Simulation summary

Q: What does r2SCAN+rVV10 give for TaNS (space group P63mc)?
A: The E_form is -1.13 eV per atom.

Task: estimate the r2SCAN+rVV10 result for CsTlF4 (space group No. 14).
Answer: E_form -2.44 eV per atom

Q: What does r2SCAN meta-GGA give for LuThIr (space group No. 62)?
A: The E_form is -0.80 eV per atom.

Q: What does r2SCAN meta-GGA give for K4PbO3 (space group No. 4)?
A: The E_form is -1.34 eV per atom.